HSE06 ΔSCF on r²SCAN+rVV10 geometries gives a C atom (in C4H11HfO3; bonded to 3 H and C; one of 2 alike) of the adsorbed product of the step O-Hf(OEt)3* + H2O → O-Hf(OH)(OEt)2* + EtOH (earlier: Hf(OEt)4 monomer binds at O-H and loses OEt as EtOH) on SiO$_2$(101) (α-cristobalite, single SiOH: 4.9 nm⁻²) (adsorption density 0.61 nm⁻²) (remark: not checked against measurements; the product may have lower forms) a core-level C 1s binding-energy shift (relative to C bonded to 3 H and C in gaseous Hf(OEt)4) of -0.13 eV. HSE06 ΔSCF on r²SCAN+rVV10 geometries gives a C atom (in C2H6N; bonded to 3 H and N; C-N 1.44 Å; one of 3 alike) of the adsorbed product of the step Hf(NMe2)3* → Hf(NMe2)2* + NMe2* (earlier: Hf(NMe2)4 dissociates at its bond to NMe2) on bare monoclinic-phase ZrO$_2$ ($\bar{1}$11) substrate (adsorption density 0.75 nm⁻²) (remark: not checked against measurements; the product may have lower forms) a core-level C 1s binding-energy shift (relative to C bonded to 3 H and N in gaseous Hf(NMe2)4, a mean over 8 such atoms) of -0.73 eV. r²SCAN ΔSCF on r²SCAN+rVV10 geometries gives a C atom (in C5H7O2; bonded to H and 2 C) of reacted acetylacetone (enol) (split into C5H7O2 (on Zn) and H (on O)) on wurtzite ZnO(10$\bar{1}$0) hydroxylated to 3.0 terminal and 3.0 bridging OH plus 3.0 adsorbed H$_2$O per nm² (adsorption density 0.75 nm⁻²) (remark: not checked against measurements; other products may be lower) a core-level C 1s binding-energy shift (relative to C bonded to H and 2 C in gaseous Hacac) of -1.23 eV, an initial-state part of the C 1s shift (relative to C bonded to H and 2 C in gaseous Hacac) of 0.02 eV and a final-state (screening) part of the C 1s shift (relative to C bonded to H and 2 C in gaseous Hacac) of -1.25 eV. r²SCAN ΔSCF on r²SCAN+rVV10 geometries predicts that a C atom (bonded to H and 2 C, and to Si of the surface) of intact adsorbed pyrrole on bare NiSi(010), in the setting Pnma, whose b is the shortest axis (coverage 0.89 per nm²) (remark: not checked against measurements; the thin slab distorts; the surface is metastable, as it has a lower form) has a core-level C 1s binding-energy shift (relative to C bonded to H and 2 C in gaseous pyrrole, after adding the adsorbate-free surface's work function) of -0.65 eV, an initial-state part of the C 1s shift (relative to C bonded to H and 2 C in gaseous pyrrole, after adding the adsorbate-free surface's work function) of 2.18 eV and a final-state (screening) part of the C 1s shift (relative to C bonded to H and 2 C in gaseous pyrrole, after adding the adsorbate-free surface's work function) of -2.83 eV. HSE06 ΔSCF on r²SCAN+rVV10 geometries gives a C atom (in C6H18N3Zr; bonded to 3 H and N; one of 2 alike) of the adsorbed product of the step N-Zr(NEtMe)3* + NH3 → N-Zr(NH2)(NEtMe)2* + HNEtMe (earlier: Zr(NEtMe)4 binds at N-H and loses NEtMe as HNEtMe) on NH$_2$- and NH-covered beta-phase Si$_3$N$_4$(0001) (6.0 and 6.0 per nm², respectively) (adsorption density 0.67 nm⁻²) (remark: not checked against measurements; the product may have lower forms) a core-level C 1s binding-energy shift (relative to C bonded to 3 H and N in gaseous Zr(NEtMe)4, a mean over 4 such atoms) of -1.58 eV. r²SCAN ΔSCF on r²SCAN+rVV10 geometries predicts that a C atom (in a molecule with no bond to the surface; bonded to H, 2 C and Hf; one of 10 alike) of intact adsorbed HfCp2Me2 on amorphous Al2O3 with 7.2 OH per nm² (coverage 0.90 per nm²) (remark: not checked against measurements; one small patch, and a learned potential made the glass; the surface is metastable, as it has a lower form) has a core-level C 1s binding-energy shift (relative to C bonded to H, 2 C and Hf in gaseous HfCp2Me2) of -0.86 eV, an initial-state part of the C 1s shift (relative to C bonded to H, 2 C and Hf in gaseous HfCp2Me2) of -0.06 eV and a final-state (screening) part of the C 1s shift (relative to C bonded to H, 2 C and Hf in gaseous HfCp2Me2) of -0.80 eV. r²SCAN ΔSCF on r²SCAN+rVV10 geometries predicts that a C atom (bonded to 2 O and C) of intact adsorbed acetic acid on clean (101) face of TiO$_2$ in the anatase structure (adsorption density 0.86 nm⁻²) (remark: not checked against measurements; less sure, as electrons probably drifted into a level that the hole pulls down) has a core-level C 1s binding-energy shift (relative to C bonded to 2 O and C in gaseous AcOH) of -0.36 eV and a final-state (screening) part of the C 1s shift (relative to C bonded to 2 O and C in gaseous AcOH) of -1.82 eV. r²SCAN ΔSCF gives C on As's site next to Te on As's site in zinc-blende GaAs [F-43m] (charge 0, atom: C with 4 Ga at 2.02 to 2.05 Å, part of the defect) (remark: such values missed their lab check; one k-point can split like atoms by about 0.3 eV) a core-level C 1s binding-energy shift (relative to C on As's site at charge -1) of 0.28 eV, an initial-state part of the C 1s shift (relative to C on As's site at charge -1) of 0.28 eV and a final-state (screening) part of the C 1s shift (relative to C on As's site at charge -1) of 0.00 eV.